DFT results

When the band of the Al-N stretch of NH2 bonded to Al (mixed with the motion of the slab's own bonds; rock of NH2 bonded to Al; 4 modes per cell) at the reacting site before the step N-H* + Hf(NMe2)4 → N-Hf(NMe2)3* + HNMe2 on AlN(10-10), with one NH2 on each top Al and one H on each top N (0.9 nm² cell) is calculated with DFT (PBEsol) (remark: not checked against measurements), the IR intensity per cell from the dynamic dipole normal to the surface is 4.2 km/mol.
We ran TASK on r2SCAN geometries on bulk BP (F-43m) in which C substitutes for 3.12% of the P (N_C = 1.3×10²¹ cm⁻³) (periodic dopants in the neutral charge state, lattice vectors of the r2SCAN-relaxed undoped host, spin-orbit effects omitted) (remark: not checked against measurements) and found that its doped-to-undoped band velocity ratio at the Fermi surface, corrected for supercell band folding is 0.99, its Bloch spectral weight of the unfolded band at the Fermi level E_F is 98 %, its C band character at E_F is 2.3 % and its contribution of the replaced host atom to the band at the Fermi surface before doping is 1.8 %.
We ran r2SCAN with half a core hole on an O atom (neighbours Zn at 1.86 Å (which has 4 O), In at 2.03 Å (5 O), In at 2.12 Å (5 O); 2.11 Å from the defect) at an O vacancy (charge +2; the missing O was bonded to 3 In; nearest metals In at 2.1 Å, In at 2.1 Å, In at 2.7 Å, Zn at 3.0 Å and In at 3.8 Å) in amorphous In-Zn oxide (In:Zn = 5:1) (1 eV broadening, energy scale calibrated to ZnO's measured peak) (remark: not checked against measurements; a learned potential made the glass) and found that its O K-edge XAS peak cross-section (1st of 2 peaks) is 1.04 Mb and its O K-edge XAS peak cross-section (peak 2 of 2) is 0.90 Mb.
We ran r2SCAN on HSE06 geometries on a vacancy on the nitrogen sublattice complexed with gallium-site scandium in wurtzite gallium mononitride (P6_3mc, No. 186) (charge -1, spin 1, about Cs symmetry, nucleus: Sc with 3 N at 2.11 to 2.13 Å, part of the defect and with the most spin) (remark: the ground state is unsure) and found that its ∫(ρ↑ − ρ↓) dV over the atom's Voronoi cell is 0.463 electrons.
When a surface Si atom (bonded to 3 Si, and to F of the adsorbate; level with the adsorbate-free surface's top heavy atom) beside reacted NF3 (split into F2HN (with H from the slab, with no bond to the surface) and F (on Si)) on Si(110), with one H on each top Si atom (coverage 0.80 per nm²) is calculated with HSE06 ΔSCF on r2SCAN+rVV10 geometries (remark: other products may be lower), the Si 2p3/2 binding energy (referenced to the vacuum level of the adsorbate-free surface, calibrated to one measured line) is 105.21 eV and the Si 2p3/2 relative binding energy (substrate line set to zero) is 1.25 eV.
We ran r2SCAN+rVV10 on the reaction Si-CH3 + CH3OH → Si-OCH3 + CH4 of one molecule with one Si-CH3 bond in porous organosilicate glass (SiCOH) with a CH3:Si ratio of 2:3 (Si27C18O45H54 model) (attack at the Si of one SiO3C1 unit, 1.84 Å bond picked for low saddle-point energy, leaving C attached to 3 H and 1 Si at 110°, 111° and 111° to this bond) (remark: not checked against measurements; the glass is a bond-switching model) and found that its energy of the molecular precursor state relative to the gas-phase molecule plus the empty glass is -0.53 eV.
When the reaction Si-O + H2 → Si-H + H-O of one molecule with one Si-O bond in amorphous-phase Hf2Si2O5N2 (at one 1.63 Å bond picked for a low product, with the attacked Si bonded to 1 O and 3 N, and the leaving O to 1 Si and 2 Hf at angles of 123° and 126° to the bond) is calculated with transition-state theory on r2SCAN+rVV10 (remark: not checked against measurements; a learned potential made the glass; the search is unsure in glasses with a metal; the highest of 2 saddles; a higher saddle may lie on the way; no tunnelling or back reaction), the log10 of the reaction rate constant k in s⁻¹ at 400 °C, starting from the molecular precursor state beside the bond is -16.7, the reaction rate per bond at 400 °C in equilibrium with a gas reservoir at 1 bar (log10 of the value in s⁻¹) is -21.1, the log10 of the reaction rate constant k in s⁻¹ at 900 °C, starting from the molecular precursor state beside the bond is -4.7 and the reaction rate per bond at 900 °C in equilibrium with a gas reservoir at 1 bar (log10 of the value in s⁻¹) is -9.4.
When phosphorus interstitial migration in bixbyite scandium sesquioxide (path: the lowest for long-range travel, charge -1) is calculated with DFT (r2SCAN) (remark: a rival form or path lies close; not checked against measurements), the migration barrier at a hydrostatic volumetric strain of -1.5% is 1.248 eV, the migration barrier at a hydrostatic volumetric strain of +1.5% is 1.170 eV, the E_m at -2% biaxial (001) in-plane strain, most favourable orientation is 1.270 eV, the E_m at +2% biaxial (001) in-plane strain, most favourable orientation is 1.229 eV, the diffusion barrier for the most favourable orientation under uniaxial [110] loading, strain -1% is 1.251 eV and the diffusion barrier for the most favourable orientation under uniaxial [110] loading, strain +1% is 1.188 eV.
We ran DFT (r2SCAN) on an O atom (bonded to 4 In at 2.13 to 2.35 Å) in non-crystalline In–Ga–Zn oxide with [In]:[Ga]:[Zn] = 10:1:1 (no defects, quench #5) (remark: such values missed their lab check; a learned potential made the glass; the sign means little, as η is near 1) and found that its C_Q(¹⁷O) is -3.10 MHz and its electric field gradient asymmetry parameter is 0.95.
When tantalum-site iron in Ta2N (tantalum heminitride) (P-31m, No. 162) (chemical potentials bounded by the elemental phases or spontaneous vacancy formation, competing compounds not considered) is calculated with PBEsol on r2SCAN geometries (remark: not checked against measurements), the solution energy of Fe under Ta-rich conditions, relative to bulk Fe is 2.10 eV and the solution energy of Fe under N-rich conditions, relative to bulk Fe is 0.52 eV.
We ran LAK on r2SCAN geometries on an In atom (bonded to 6 O; 2.95 Å from the defect) at interstitial H (charge -1; as H on metal; nearest metals Ga at 1.6 Å, In at 2.1 Å, Ga at 2.8 Å, Ga at 2.8 Å and Ga at 2.8 Å) in amorphous In-Ga oxide (In:Ga = 1:2) (remark: such values missed their lab check, which had only other elements; a learned potential made the glass; usually not the lowest form at this charge) and found that its ¹¹⁵In NQCC (C_Q) is -284 MHz.
We ran r2SCAN with HSE06 band edges on interstitial silver in HfZrO4 (hafnium zirconate) (Cmmm, No. 65) (using elemental reference phases for the atomic chemical potentials) (remark: a lower state may be missing; not checked against measurements) and found that its formation energy ΔE_f with the Fermi level at the center of the bandgap is 3.60 eV and its most stable charge state with the Fermi level at midgap is 1 e.
When a vacancy on the aluminum sublattice complexed with oxygen-site nitrogen in theta-aluminum(III) oxide (C2/m, No. 12) (charge +4, at a 3-fold site of O, Cs symmetry, local vibrational mode: the highest of 3) is calculated with DFT (r2SCAN) (remark: the structure may be metastable in r2SCAN), the KE(defect N)/KE(mode) is 0.71, the highest single-atom kinetic energy fraction of the mode among 3 O neighbors at 1.25 Å from the defect N atom is 0.17, the fraction of the mode's kinetic energy on an O atom 1.25 Å from the defect's N (2nd largest fraction among 3 such atoms) is 0.05 and the fractional contribution to the mode's kinetic energy from the 3rd largest contributor of 3 oxygen atoms 1.25 Å from the defect's nitrogen is 0.05.
We ran r2SCAN+rVV10 with HSE06 band edges on aluminum-site iron in GaAlSb2 (gallium aluminum antimonide) (P-4m2, No. 115) (alloy with an ordered atomic arrangement) (remark: spin-orbit coupling matters here, and is left out; less sure for a partly filled d or f shell; this method missed its lab check) and found that its transition level ε(0/−) measured from the VBM is 0.51 eV and its transition level ε(0/−) measured down from the CBM is 0.58 eV.
We ran DFT (r2SCAN) on an O atom (bonded to 2 In and 1 Zn; 3.68 Å from the defect) at an O vacancy (charge +2; the missing O was bonded to 2 In and 2 Zn; nearest metals Zn at 2.3 Å, In at 2.3 Å, In at 2.4 Å, Zn at 2.9 Å and Zn at 3.2 Å) in non-crystalline In–Ga–Zn oxide with [In]:[Ga]:[Zn] = 1:1:2 (remark: not checked against measurements; a learned potential made the glass; includes a lasting rearrangement of the glass; without the cell's charged background, about 0.2 eV higher per unit of positive charge; with the core hole its sign may differ) and found that its initial-state ΔBE(O 1s) vs. the O mean in the defect-free film is -0.34 eV and its defect-induced initial-state shift in the O 1s binding energy of the same atom is 0.25 eV.
We ran rev-vdW-DF2 on r2SCAN+rVV10 geometries on the reaction Si-C + HCl → Si-Cl + H-C of one molecule with one Si-C bond in hydrogenated amorphous silicon carbonitride (SiCN:H) with 21% H (modelled as Si46N32C26H28) (at one 1.96 Å bond picked for a low transition state and as typical, with the attacked Si bonded to 2 N and 2 C, and the leaving C to 1 H and 3 Si at angles of 106°, 114° and 120° to the bond) (remark: the same calculation in r2SCAN+rVV10 missed its lab check on reaction energies; the glass is a bond-switching model; this glass's gap and easiest reactions may be those of defects) and found that its reaction energy ΔE referenced to the isolated molecule and the bare glass, negative if favorable is -1.01 eV.
When the Σ11 (332)[1-10] symmetric tilt grain boundary in bcc Mo (loading along the GB normal at 0 K, no Poisson relaxation, 38-site bicrystal cell, narrowest dimension 4.5 Å, GB separation 13 Å, cutoff 450 eV, strain from clean bicrystal length L_0, σ > 0 in tension) is calculated with RPBE, the axial stress at an applied strain of 0% is -0.7 GPa, the axial stress at an applied strain of 3% is 8.1 GPa, the axial stress at an applied strain of 6% is 15.0 GPa, the axial stress at an applied strain of 9% is 20.3 GPa, the axial stress at an applied strain of 12% is 23.8 GPa and the axial stress at an applied strain of 13.5% is 24.7 GPa.
When silicon-site germanium complexed with carbon-site fluorine in 4H-carborundum (4H polytype, charge +1, on the C site with 4 Si at 1.89 Å and the Si site with 4 C at 1.89 to 1.90 Å, atom: C with 3 Si at 1.88 to 1.91 Å and 1 Ge at 2.05 Å, 2.0 Å from the defect) is calculated with HSE06 ΔSCF on r2SCAN geometries (remark: such values missed their lab check), the C 1s core-level shift relative to the same site in the perfect crystal is 0.50 eV and the ΔE_B(C 1s) relative to the perfect-crystal C site average is 0.53 eV.
We ran DD-r2SCAN on tin-site copper in rutile tin(IV) oxide (P4_2/mnm, No. 136) (total magnetic moment 4 μB for q = +1 and 3 μB for q = 0, metastable configuration at q = 0) (remark: the spin is unsure; from an extrapolated curve; such barriers missed their lab check, and real ones can be far lower) and found that its electron capture barrier E_b (classical, CCD, initial charge state q = +1) is 0.84 eV.
When interstitial Na in wurtzite ZnO (P63mc) (charge +1, no free-carrier scattering, 1e20 defects/cm³, averaged over directions) is calculated with r2SCAN + T-matrix and Boltzmann transport (remark: this method missed its lab check on dopants that give free carriers; the defect's scattering is probably a little low), the lattice thermal conductivity κ_L at room temperature with the defect modeled as a massless force-constant perturbation is 33.8 W/m-K.
When a surface Cu atom (bonded to O, and to O of the adsorbate; 0.6 Å below the adsorbate-free surface's top heavy atom) beside intact adsorbed EtOH on pristine Cu2O (111) facet (areal coverage of 0.81 per square nanometer) is calculated with PBEsol ΔSCF on r2SCAN+rVV10 geometries (remark: its lab check passed, but had no case like this; another termination may be more stable; the surface is metastable, as it has a lower form; includes a rearrangement of the slab; less sure for a transition metal in a compound), the Cu 2p3/2 relative binding energy (substrate line set to zero) is 0.28 eV.
We ran rev-vdW-DF2 on splitting of AlH(CH3)2F* into AlH(CH3)F* + CH3* on the mixed aluminum/ruthenium-terminated RuAl(110) surface and found that its r(Al···C) of the scissile bond in the transition structure is 2.12 angstrom, its rigid-slab imaginary frequency at the first-order saddle point, given as a positive number is 41 cm-1, its net adsorbate charge at the transition state from Bader analysis is -0.48 e and its ZPE difference between transition state and initial state is -0.07 eV.
When the aqueous cleavage of the Ti-N bond of Ti(OOH)(OH)2-NHTi(OH)3 (a cluster model of titanium nitride in peroxide) by HF2⁻ (1 M etchant, 3 more waters treated explicitly, bond from the metal to the incoming group forms first) is calculated with ωB97M-V/SMD//B3LYP-D4 (remark: this method missed its lab check; the change with temperature is unreliable; a structure keeps a stray imaginary mode; rough, as its top isn't a saddle; the metal has fewer neighbors than in many solids, so may react far more easily than its film; the metal may hold too few waters; ωB97M-V's barriers on metals are below measured ones; forms with a further bridge, which can be much lower, were left out), the Gibbs free energy barrier at 80 °C (largest rise from the reactants or any preceding minimum) is 24.4 kJ mol⁻¹ and the log10 of the Eyring rate constant per bond (s⁻¹) at 80 °C and 1 M etchant is 9.3.
When silicon-site vanadium in sinoite (disilicon dinitride oxide) (charge -1, spin 1, about C1 symmetry, nucleus: Si with 1 O at 1.63 Å and 3 N at 1.67 to 1.74 Å, 3.02 Å from the atom with the most spin) is calculated with DD-PBE0 on HSE06 geometries (remark: the isotropic part lacks core polarization), the isotropic HFCC of ²⁹Si is -10.9 MHz and the anisotropic ²⁹Si hyperfine constant b (A∥ = a + 2b) is -0.92 MHz.